Formula	Symmetry	Case	Functional	Remark	Isotropic activation elastic dipole (saddle minus orientationally averaged initial state, expansion positive) [eV]
Nb	Im-3m	He migration by the interstitial mechanism, path: the lowest for long-range travel	DFT-r2SCAN	an unconfirmed saddle; the same calculation in PBEsol missed its lab check	0.40